First-principles data

compound, space group, case, theory, remark, ΔHf [eV/atom]
PbCdSnSe3, Imm2, -, HSE06, doubtful: it includes the strain energy of another functional's geometry, -0.52
VCu, P4/mmm, -, RPA@PBEsol, doubtful: it includes the strain energy of another functional's geometry, 0.15
TbMnSb₂, "P4/nmm, no. 129", -, PBEsol, -, -0.56
KNiRhCl6, P-31m, -, rev-vdW-DF2, -, -0.99
BaLi₄Bi₂, "R3̄m, no. 166", -, PBEsol, -, -0.70
SrCu₂SiTe₄, "I222, no. 23", -, SOGGA, -, -0.36
ordered Ba₀.₅Sr₀.₅SeO₄, "P3̄m1, no. 164", -, LDA, -, -1.89
ZrTi₂Pt₂NiGe₃, "P1, no. 1", "56% unlike-species pairs, P1 ordering", PET-OMat-S+D3(BJ) (machine-learned potential), -, -0.82